Simulation summary

| formula | system | theory | remark | result |
|---|---|---|---|---|
| amorphous HfO2 with 6.7 OH per nm² | reaction O-H* + HfCp(NMe2)3 → O-Hf(C5H5)(NMe2)2* + HNMe2 (HfCp(NMe2)3 = (cyclopentadienyl)tris(dimethylamido)hafnium) at a full inhibitor layer of 1,3-dimethylimidazol-2-ylidene (bound by IMe + H* → C5H9N2*; 0.8 per nm²), 1.19 nm² cell | r²SCAN+rVV10 | one patch of a glass that a learned potential made | reacting H–N bond distance at the saddle point 1.35 Å; reacting Hf–O bond distance at the saddle point 2.11 Å; reacting O–H bond distance at the saddle point 1.18 Å; reacting Hf–N bond distance at the saddle point 2.18 Å |
| amorphous SiO2 with 4.1×10¹⁴ OH/cm² | reaction O-H* + Ta(NMe2)5 → O-Ta(NMe2)4* + HNMe2 (Ta(NMe2)5 = pentakis(dimethylamido)tantalum) at a full inhibitor layer of acetic acid (bound by AcOH + OH* → C2H3O2* + H2O; 3.4 per nm²), supercell area of 1.45 nm² | r²SCAN+rVV10 | one patch of a glass that a learned potential made; the slab has a lower form | reacting H–N bond distance at the saddle point 1.01 Å; reacting Ta–O bond distance at the saddle point 2.58 Å; reacting O–H bond distance at the saddle point 2.17 Å; reacting Ta–N bond distance at the saddle point 2.97 Å |